zinc aluminate spinel, uniaxial strain ∥ [110]: -2.25% / HSE06+BSE / BSE refractive index at 589 nm: 1.830 [experimental value: unstrained ZnAl2O4 (spinel, Fd-3m): refractive index 1.782 (at 589 nm)]
Cs1 I4 K2 Rb1 (P2/m) / HSE06+BSE / BSE refractive index at 589 nm: 1.920
NaHS (R3m) / HSE06+BSE / BSE refractive index at 589 nm: 2.074
Al1 B2 N3 (P3m1) / HSE06+BSE / BSE refractive index at 589 nm: 2.206
Ca1 Hg1 I2 (R-3m) / HSE06+BSE / BSE refractive index at 589 nm: 2.321
C1 Ga1 N1 Si1 (P3m1) / HSE06+BSE / BSE refractive index at 589 nm: 2.565
I2 S1 Sr2 (P-3m1) / HSE06+BSE / BSE refractive index at 589 nm: 2.259
Fr1 In1 S2 (C2/c) / HSE06+BSE / BSE refractive index at 589 nm: 2.228